GGA-PBEsol predicts that Sr<sub>2</sub>HfS<sub>4</sub> in Pbam, No. 55 has an electron effective mass of 0.52 m₀.